Task: estimate the r2SCAN result for Mo$_5$Nb in No. 65.
Answer: resistivity times mean free path along worst axis 8.31 ×10⁻¹⁶ Ω m²

Task: estimate the r2SCAN result for Ga$_3$LaPt in No. 119.
Answer: theoretical band gap with spin-orbit coupling 0.00 eV

Task: estimate the r2SCAN result for Mo$_4$Nb$_5$Zn in No. 123.
Answer: colour CIELAB (L*) 82, colour CIELAB (a*) 2, colour CIELAB (b*) 3 and colour CIELAB (C*) 3

Q: What does r2SCAN give for As$_3$La$_2$MnPd$_4$ in No. 115?
A: The elastic constant (C11) is 161 GPa, the elastic constant (C12) is 66.6 GPa, the elastic constant (C13) is 98.3 GPa, the elastic constant (C33) is 130 GPa, the elastic constant (C44) is 38.8 GPa and the elastic constant (C66) is 31.7 GPa.

Task: estimate the r2SCAN result for intermetallic SmCo2In in Pmma.
Answer: mean Bader charge (Sm) 1.36 e, mean Bader charge (Co) -0.37 e and mean Bader charge (In) -0.62 e

Q: What does r2SCAN+rVV10 give for C$_4$H$_{12}$N$_2$O$_8$P$_2$Zn$_2$ in No. 2?
A: The elastic constant (C44) is 25.8 GPa, the elastic constant (C55) is 20.2 GPa, the elastic constant (C66) is 22.4 GPa, the elastic constant (C14) is -11.0 GPa, the elastic constant (C15) is 4.9 GPa and the elastic constant (C16) is 2.9 GPa.

Q: What does r2SCAN give for Rh$_2$Ti$_2$Zn in No. 71?
A: The states at the Fermi level per eV per atom of its element (Ti 3d) is 1.23, the states at the Fermi level per eV per atom of its element (Rh 4d) is 0.28 and the states at the Fermi level per eV per atom of its element (Zn 3d) is 0.015.

Task: estimate the r2SCAN+rVV10 shifted to the HSE06 gap result for C8H9NO2S in P-1.
Answer: refractive index at 589 nm (at 43° from b) 1.61, refractive index at 589 nm (at 29° from a) 1.89 and refractive index at 589 nm (at 36° from c) 2.02

Task: estimate the r2SCAN+SOC result for KPPtS$_4$ in No. 140.
Answer: valence spin splitting 0.00 meV, valence spin splitting coefficient α 0.00 eV Å, conduction spin splitting 0.00 meV and conduction spin splitting coefficient α 0.00 eV Å

Task: estimate the r2SCAN+SOC result for Ge$_3$SrV in No. 194.
Answer: orbital moments (spins along [120], V) -0.017 μB and orbital moments (spins along c, V) -0.013 μB

Q: What does r2SCAN give for H$_6$O$_{12}$P$_3$Sc in No. 161?
A: The distance to the next valence band is 0.00 eV.

Task: estimate the r2SCAN result for Ni2Al2Si in P-3m1.
Answer: resistivity times mean free path along worst axis 28.2 ×10⁻¹⁶ Ω m²

Task: estimate the r2SCAN result for FeCoAs4 in P2/m.
Answer: plasma frequency 2.21 eV, rms Fermi velocity 4.92 ×10⁵ m/s, resistivity times mean free path 51.0 ×10⁻¹⁶ Ω m², lowest plasma frequency 1.17 eV, highest plasma frequency 3.35 eV and resistivity times mean free path along best axis 22.7 ×10⁻¹⁶ Ω m²

Task: estimate the r2SCAN result for Co$_3$Si$_4$Zr$_2$ in No. 64.
Answer: plasma frequency 2.90 eV, rms Fermi velocity 3.11 ×10⁵ m/s, resistivity times mean free path 20.9 ×10⁻¹⁶ Ω m², lowest plasma frequency 2.31 eV, highest plasma frequency 3.76 eV and resistivity times mean free path along best axis 13.9 ×10⁻¹⁶ Ω m²

Q: What does r2SCAN+SOC give for C$_{22}$H$_{10}$F$_6$ in No. 14?
A: The valence spin splitting is 0.00 meV, the valence spin splitting coefficient α is 0.00 eV Å, the conduction spin splitting is 0.00 meV and the conduction spin splitting coefficient α is 0.00 eV Å.

Task: estimate the r2SCAN result for In$_{11}$Mg$_9$Ni$_4$ in No. 65.
Answer: mean Bader charge (Mg) 1.49 e, mean Bader charge (Ni) -0.84 e and mean Bader charge (In) -0.91 e

Q: What does r2SCAN give for AcBaF$_8$Rb$_2$ in No. 119?
A: The states at the Fermi level per eV per atom of its element (Ba 5d) is 0.013, the states at the Fermi level per eV per atom of its element (Ac 6d) is 0.004, the states at the Fermi level per eV per atom of its element (Ac 5f) is 0.056 and the states at the Fermi level per eV per atom of its element (F 2p) is 1.70.

Task: estimate the r2SCAN+rVV10 shifted to the HSE06 gap result for As$_2$Au$_2$Cs$_3$K in No. 6.
Answer: refractive index at long wavelengths 2.64, electronic permittivity 6.99, refractive index at 589 nm 3.32, birefringence at long wavelengths 0.460, birefringence at 589 nm 1.049 and onset of direct absorption at 1 per μm 1.59 eV

Task: estimate the r2SCAN result for CuGe$_2$Zr$_2$ in No. 12.
Answer: elastic constant (C44) 106 GPa, elastic constant (C55) 71.9 GPa, elastic constant (C66) 90.3 GPa, elastic constant (C15) -1.0 GPa, elastic constant (C25) 2.4 GPa and elastic constant (C35) 0.7 GPa

Q: What does r2SCAN+rVV10 give for C$_7$H$_9$Cl$_2$GaN in No. 12?
A: The quadrupole coupling size (Ga) is 41.2 MHz, the highest NQR line (Ga) is 20.8 MHz, the field gradient Vzz (Cl) is 14.5 ×10²¹ V/m², the field gradient's asymmetry (Cl) is 0.09, the quadrupole coupling size (Cl) is 28.6 MHz and the highest NQR line (Cl) is 14.3 MHz.

Task: estimate the r2SCAN result for CuPtTa$_2$ in No. 25.
Answer: unscreened plasma energy of free electrons 3.38 eV, least unscreened plasma energy over polarisations 2.51 eV, lowest plasmon 16.86 eV, sunlight absorbed by an opaque piece 45 %, daylight through a 10 nm film 22 % and width of hyperbolic range 0.00 eV

Task: estimate the r2SCAN+rVV10 result for K$_2$NpSc$_2$Se$_6$ in No. 12.
Answer: mean Bader charge (K) 0.81 e, mean Bader charge (Sc) 1.82 e, mean Bader charge (Np) 1.90 e and mean Bader charge (Se) -1.19 e

Q: What does r2SCAN+rVV10 give for Br$_4$IInSn in No. 12?
A: The field gradient Vzz (I) is -35.0 ×10²¹ V/m², the field gradient's asymmetry (I) is 0.34, the quadrupole coupling size (I) is 582 MHz and the highest NQR line (I) is 171 MHz.

Task: estimate the r2SCAN result for Ca3Zn2In in Cmmm.
Answer: colour CIELAB (L*) 79, colour CIELAB (a*) 0.00, colour CIELAB (b*) -3 and colour CIELAB (C*) 3